Computed values

Crystal & Case & Functional & Remark & QTAIM charge of the attacked B center [e] & net Bader charge on the departing O [e] & Bader charge of the molecule-derived Cl [e] & Partial charge (Bader) on the transferred H [e] \\
\hline
borophosphosilicate glass (Si28B6P4O75, B:P:Si = 3:2:14) & reaction B-O + HCl → B-Cl + H-O of one molecule with one B-O bond, product of attack on B bonded to 3 O at one representative 1.35 Å bond, leaving O bonded to 1 B and 1 Si, 142° bond angle at that O & r2SCAN+rVV10 & the glass is a bond-switching model & 2.33 & -1.47 & -0.71 & 0.66 \\